Simulation summary

Ir3Fe (Cmcm), +1% biaxial strain in the (001) plane by N12 -> net magnetization 0.00 μB/atom
ReCl6 (P-31m, No. 162) by r2SCAN+rVV10 -> net magnetization 0.14 μB/atom
Fe4Co4SiGe3 (Cc, No. 9) by HSE12s (remark: doubtful: the cells may be in different spin or electronic states, so their differences needn't come from the stated change) -> net magnetization 1.50 μB/atom
MnFe (Pm-3m, No. 221) by LDA -> net magnetization 1.45 μB/atom
Ta2MnCuPt12 (I4/mmm), +1% biaxial strain in the (001) plane, other dimensions held by PBEsol -> net magnetization 0.28 μB/atom
ZnMn2SnO6 (R3, No. 146), FM state by r2SCAN+rVV10 -> net magnetization 0.80 μB/atom
CoPt3Ni4 (Imm2, No. 44), ε_biax = +2% in the (100) plane, all other strains zero by PBEsol -> net magnetization 0.74 μB/atom
MnCo7 (Fm-3m, No. 225) by PBEsol -> net magnetization 1.46 μB/atom
Li3CuBr6 (R3, No. 146) by r2SCAN -> net magnetization 0.20 μB/atom
RbCrSnSe4 (P1, No. 1) by HSE06 -> net magnetization 0.43 μB/atom
CoNi3Ag2 (P3m1, No. 156) by N12 -> net magnetization 0.52 μB/atom
K2MoOCl5 (I4mm, No. 107) by ωB97X -> net magnetization 0.11 μB/atom
SrCoPdO6 (P-31m, No. 162), [0001] axis strained by +2%, remaining dimensions unchanged by optPBE-vdW (remark: doubtful: a missing or small moment may come from starting with too little spin, or none) -> net magnetization 0.22 μB/atom
Co2Pd2GeSi (P4mm) by WC -> net magnetization 0.22 μB/atom
Mg7CuO8 (P4/mmm, No. 123) by LDA -> net magnetization 0.05 μB/atom
VMnFeMg (F-43m, No. 216) by r2SCAN-L (remark: doubtful) -> net magnetization 0.93 μB/atom